Formula; Space group; Method; Remark; Result
K2MgNiCu3F2; P4/nmm; DFT (r2SCAN); -; net spin moment 0.00 μB per atom
Cr3Nb9S16(10-10) slab; P-6; DFT (r2SCAN); on the CrNb side of (10−10), next to Cr and Nb; r2SCAN energy of CH4 fragments coadsorbed on neighboring sites -0.55 eV
O3-type KCrO2; -; r²SCAN+U; -; computed band gap Eg 3.22 eV
CsGaSb2; P42/mnm; r²SCAN+rVV10; -; "density ρ 5.16 g/cc; formation energy ΔEcp relative to the most competing phases -26 meV/atom; crystal binding energy relative to isolated atoms 2.81 eV per atom"